Computed values

- Mg$_{3}$Ga$_{2}$Sb$_{2}$TeSe$_{2}$ [Imm2], donors: 5, acceptors: 5, bias: 0.3: Kwant, on bands from HSE06 with spin-orbit coupling tunnelling current at a reverse bias of 0.3 V 4.3 log₁₀ of A/cm², area-specific tunnel resistance at V = 0 -4 log₁₀ of Ω cm², tunnel diode peak current density J$_{P}$ 2.4 log₁₀ of A/cm²